Calculated properties

compound, case, theory, remark, passivation reaction energy (negative if exothermic) exchanging atoms with O2 molecules and grey As (Fermi level at mid-gap of GaAs) [eV]
As dangling bond (backed by two Ga) with O in place of the As near the interface of Al2O3 on As-terminated GaAs(001), "d = 0.7 Å into GaAs, interface 1: upper As-term. GaAs(001)/Al₂O₃", HSE06, one site in one model; not checked against measurements, -1.71